First-principles data

Compound & Symmetry & System & Functional & Remark & Result \\
\hline
GaN & - & Co substitutional on Ga & r2SCAN with HSE06 band edges & this method missed its lab check on levels & zero-phonon energy for hole capture at a centre of charge -1 1.80 eV; E$_{rel}$ (h⁺ capture at q = -1) 0.36 eV; ⟨ħω⟩ (h⁺ capture, initial q = -1) 77 meV; Huang–Rhys factor (lower bound) for hole capture in the -1 charge state 4.6; classical hole capture barrier (q = -1) 1.46 eV; emission linewidth at room temperature for hole capture by the -1 charge state 0.41 eV \\
amorphous In-Ga-Zn oxide (In:Ga:Zn = 1:1:4) & - & O atom (of those within 4 Å) whose 1s level changes most at an O vacancy holding two H (charge 0) & HSE06 ΔSCF on r2SCAN geometries & not checked against measurements; a learned potential made the glass; some sites include a lasting rearrangement of the glass & mean O 1s core-level binding-energy shift over 4 sites (relative to the O mean in the defect-free film) -0.02 eV; O 1s binding energy minus its mean over O atoms in the defect-free film, lowest of 4 sites -0.39 eV; O 1s core-level shift (CLS) from the mean O 1s BE of the defect-free film, maximum across 4 sites 0.47 eV; O 1s XPS BE shift variability between sites (1 SD, n = 4) 0.36 eV \\
interstitial fluorine just below the Al/Ir-terminated (110) surface of IrAl & - & 2.0 F atoms/nm², most stable site 2.15 to 4.3 Å deep & BEEF-vdW on rescaled rev-vdW-DF2 geometries & the same calculation in rev-vdW-DF2 missed its lab check on pure metals; reference state: has an imaginary mode, so a lower structure may lie near & energy relative to adsorbed F 5.52 eV \\
H-covered Si(001)-2×1 & - & neutral Bi atom on Si's site, 2.36 nm² cell & r2SCAN+rVV10 & - & change in the cell's outward dipole (with Bi in the top atomic layer, without that site's H, from the slab with Bi in the ninth atomic layer) 0.11 e Å \\
polar orthorhombic (Pca21) Hf0.5Zr0.5O2 with Ge on 9.38% of the cation sites & - & stress-free, one quasi-random Zr15Hf14Ge3O64 cell, uniform polarization reversal through the tetragonal structure & r2SCAN+rVV10 & - & V$_{TS}$ per cation 33.53 Å3; computed band gap (at the transition state) 4.6 eV \\
gaseous TeMe(nPr) & - & - & PBE0-D3(BJ) & - & shortest centre–ligand Te–C bond length 2.136 angstrom; r$_{max}$(Te–C), central atom to ligand 2.151 angstrom; IAO charge on the central Te 0.27 e; Bader charge of the central Te atom 0.41 e \\
reaction WOF4(g) + 5 SiH2I2(g) → WSi2(s) + 2 SiF2(g) + SiO(g) + 10 HI(g) & - & - & rev-vdW-DF2 & this method missed its lab check, putting depositions too far uphill & reaction energy without zero-point or thermal corrections 6.52 eV; reaction Gibbs energy at 200 °C with all gaseous species at partial pressures of 1 bar 1.65 eV; reaction Gibbs energy at 300 °C with all gaseous species at partial pressures of 1 bar 0.75 eV; reaction Gibbs energy at 400 °C with all gaseous species at partial pressures of 1 bar -0.15 eV \\
Na + I system (two neutral atoms in free space) & - & lowest electronic state found, relative to the separate atoms & scalar-relativistic PBE0 & not checked against measurements & pair interaction energy at an interatomic distance of 1.8 Å 3.197 eV; pair interaction energy at an interatomic distance of 2 Å -0.268 eV; pair interaction energy at an interatomic distance of 2.2 Å -2.064 eV \\
Rh & No. 225 & freestanding 1.76-nm-thick (111)-oriented thin film, 8 atomic layers, with 8 O atoms/nm² adsorbed in an ordered layer on the top face, 300 K, current along [10-1], by projection on atomic spheres & r2SCAN & magnetic here, unlike the bulk, perhaps spuriously; functionals differ widely on its moments & ballistic conductance projected onto the O adsorbate, normalized to the total 0.7 %; fraction of the ballistic conductance carried by layer 1 from the top 10.9 %; fraction of the ballistic conductance carried by layer 2 from the top 12.8 %; fraction of the ballistic conductance carried by layer 3 from the top 12.4 %; fraction of the ballistic conductance carried by layer 4 from the top 12.4 %; fraction of the ballistic conductance carried by layer 5 from the top 12.3 % \\
Ni(CH2CHCH2)2 adsorbed on Ni(111) & - & - & rev-vdW-DF2 & this method missed its lab check & adsorbate binding energy (negative = attractive) -2.07 eV; ΔE$_f$ (vs. Ni(s), CH$_4$(g), H$_2$(g)) 5.24 eV \\
N_O defect in a-In-Ga-O (In/Ga = 2/1) & - & at an O site originally bonded to Ga at 1.85 Å, In at 2.17 Å, In at 2.18 Å, Ga at 2.23 Å, Fermi level at the conduction band minimum, against ½N2 and ½O2 & HISS & a learned potential made the glass; not checked against measurements, and a related check on crystals missed; a single hole may be bound too weakly; one site in one model & E$_f$ (q = 0) 4.75 eV \\
zinc-blende GaAs & F-43m & H on As's site, charge +2, H relaxed off the site, no free-carrier scattering, 1e20 defects/cm³ & HSE06 (partly with r2SCAN force constants) + T-matrix and Boltzmann transport & the same calculation in r2SCAN missed its lab check on dopants that give free carriers; the defect's scattering is probably a little low; rough, as an atom is too loosely held to be harmonic & average inverse relaxation time for phonon-defect scattering at 0.5 THz (force-constant change ΔK only) 0.50 ns⁻¹; average inverse relaxation time for phonon-defect scattering at 1 THz (force-constant change ΔK only) 53 ns⁻¹; average inverse relaxation time for phonon-defect scattering at 1.5 THz (force-constant change ΔK only) 44 ns⁻¹; average inverse relaxation time for phonon-defect scattering at 2 THz (force-constant change ΔK only) 110 ns⁻¹; average inverse relaxation time for phonon-defect scattering at 3 THz (force-constant change ΔK only) 88 ns⁻¹; average inverse relaxation time for phonon-defect scattering at 4 THz (force-constant change ΔK only) 34 ns⁻¹ \\